compound, space group, case, theory, remark, result
monoclinic K₂Sb₄S₇, #15, -, r²SCAN+rVV10, -, nearest neighbours (Sb–S) 2.43 Å; nearest neighbours (K–S) 3.17 Å
orthorhombic AgAsS, #62, conduction-band electrons, r²SCAN with spin–orbit coupling, "The undoped crystal's own electrons and holes change the coefficient by 10 μV/K or more up to 10¹⁹ per cm³ at 300 K, up to 10¹⁹ at 600 K and up to 10²⁰ at 900 K, and the second set's often at heavier doping and lower temperature too. Those values hang on the gap, and on giving electrons and holes the same relaxation time. r2SCAN usually makes a gap too narrow. HSE06 gives these bands a gap of 0.60 eV", Seebeck coefficient at 300 K (doping 1e+18 per cm³) -145 μV/K; Seebeck coefficient at 300 K (doping 1e+19 per cm³) -251 μV/K; Seebeck coefficient at 300 K (doping 1e+20 per cm³) -112 μV/K; Seebeck coefficient at 300 K (doping 1e+21 per cm³) -34 μV/K
tetragonal AgGa₅S₈, #111, at a temperature of 600 K, r2SCAN, -, cubic forces at classical thermal displacements percent of harmonic 25; four phonon percent of heat carrying phonons scattering 27; tunnelling percent of conductivity 12
rhombohedral CsDyS₂, #166, -, r²SCAN+rVV10, -, rms displacement along one axis at 0 K (Cs) 0.045 Å; rms displacement along one axis at 0 K (Dy) 0.034 Å; rms displacement along one axis at 0 K (S) 0.052 Å
hexagonal La₃MnAlSe₇, #173, at a temperature of 300 K, r²SCAN+rVV10, -, frequency below which heat is carried in 100 nm grains (50%) 36 cm-1; frequency below which heat is carried in 100 nm grains (90%) 105 cm-1
trigonal NiTiTeO₆, #163, at a temperature of 600 K, r²SCAN+U, -, median free path (heat carriers) 16 nm; median speed (heat carriers) 3.4 km/s; median lifetime (heat carriers) 3.8 ps
tetragonal CuIn₃Sb₂Te₂, #115, conduction-band electrons, r²SCAN with spin–orbit coupling, "The undoped crystal's own electrons and holes change the coefficient by 10 μV/K or more up to 10¹⁸ per cm³ at 600 K and up to 10¹⁹ at 900 K, and the second set's often at heavier doping and lower temperature too. Those values hang on the gap, and on giving electrons and holes the same relaxation time. r2SCAN usually makes a gap too narrow", Seebeck coefficient at 600 K (doping 1e+18 per cm³) -98 μV/K; Seebeck coefficient at 600 K (doping 1e+19 per cm³) -132 μV/K; Seebeck coefficient at 600 K (doping 1e+20 per cm³) -92 μV/K
monoclinic K₂Se₂O₇, #15, conduction-band electrons, r²SCAN with spin–orbit coupling, -, Seebeck coefficient at 600 K (doping 1e+18 per cm³) -548 μV/K; Seebeck coefficient at 600 K (doping 1e+19 per cm³) -352 μV/K; Seebeck coefficient at 600 K (doping 1e+20 per cm³) -168 μV/K; Seebeck coefficient at 600 K (doping 1e+21 per cm³) -42 μV/K
trigonal CaMg₂Sb₂, #164, at a temperature of 300 K, r²SCAN+rVV10, -, frequency below which heat is carried in 100 nm grains (50%) 64 cm-1; frequency below which heat is carried in 100 nm grains (90%) 110 cm-1
InSe, Pnnm, at 300 K, r²SCAN+rVV10, -, frequency below which heat is carried in 100 nm grains (50%) 44 cm-1; frequency below which heat is carried in 100 nm grains (90%) 121 cm-1
chalcocyanite (copper sulphate), -, -, r2SCAN, -, highest mode slope -1.1 cm-1/GPa; highest mode Gruneisen parameter -0.06; least Gruneisen parameter of modes from 50 cm-1 -0.1; bulk modulus 66 GPa
BaAlSiH, P3m1, holes, r²SCAN with spin–orbit coupling, "The undoped crystal's own electrons and holes change the coefficient by 10 μV/K or more up to 10¹⁹ per cm³ at 900 K, and the second set's often at heavier doping and lower temperature too. Those values hang on the gap, and on giving electrons and holes the same relaxation time. r2SCAN usually makes a gap too narrow. HSE06 gives these bands a gap of 1.18 eV", Seebeck coefficient at 900 K (doping 1e+18 per cm³) 238 μV/K; Seebeck coefficient at 900 K (doping 1e+19 per cm³) 520 μV/K; Seebeck coefficient at 900 K (doping 1e+20 per cm³) 338 μV/K; Seebeck coefficient at 900 K (doping 1e+21 per cm³) 180 μV/K